{"compound": "hexagonal TiRhSn", "space_group": "P-62m", "method": "r²SCAN", "electron occupation of the 5p subshell per tin atom": 2.9, "DOS-weighted average of E − E_F over occupied Sn 5p states [eV]": -3.98}
{"compound": "orthorhombic Ba5P2OS", "space_group": "Cmc2_1", "method": "r²SCAN+rVV10", "electron occupation of the 3p subshell per sulfur atom": 5.3, "normalized first moment of the occupied S 3p projected density of states about the VBM [eV]": -2.78}